First-principles data

compound, space group, case, method, DOS within ~0.4 eV of E_F [states/eV per atom]
TiTaAl2, C2/m, "neutral Ti vacancy (next to 8 Al, 2 Ta and 2 Ti), 36-atom cell", r2SCAN+SOC, 0.589
Al, -, "neutral O at an interstitial site, 27-atom supercell", PBE, 0.387
HfZr, P-6m2, "Nb substituting for Zr, under -3% of biaxial strain in the (0001) plane, 1 in 18", PBEsol, 1.142
delta-MoN, "P6_3mc, no. 186", -, LDA, 0.398